First-principles data

* Cd2ZnSe3 [Cmc21]: DFT-r2SCAN formation energy -0.78 eV/atom
* cubic perovskite potassium tantalum oxide, +1.2% shear strain between [001] and [110]: PET-OMat-S (machine-learned potential) energy relative to the unstrained cell 0.590 meV/atom, shear stress 1.186 GPa
* Mg-Ti-Ir compound MgTiIr2 [#225]: LAK theoretical band gap 0.23 eV
* WRuCu2 [I-4m2]: PET-OMat-S (machine-learned potential) lowest optical phonon at the zone centre (negative if imaginary) 135.8 cm⁻¹
* pyrite-type SiN2: PET-OMAD-S (machine-learned potential) (remark: without LO-TO splitting) highest zone-center phonon frequency 1079 cm-1
* thallium lead iodide Tl2PbI4 [#12]: DFT-HSE06 lowest optical phonon at the zone centre (negative if imaginary) 20.24 cm⁻¹
* Cd8S6SeTe [#160], +1% uniaxial strain along [0001]: r2SCAN50 volume 26.5 Å³/atom
* ordered SrSe0.8Te0.2 [#71], +2.4% uniaxial strain along [001]: DFT-r2SCAN static dielectric constant 11.2